Calculated properties

hydroxylated monoclinic ZrO2(-111), with 4.5 bridging OH per nm², carrying the product of Ru(dmbd)(CO)3 → Ru(dmbd)(CO)2* + CO, H2 adsorbed, 1.33 nm² cell; r2SCAN+rVV10; shortest distance from the molecule's H to the surface's Zr 2.59 Å; total Bader charge of the adsorbed molecule 0.00 e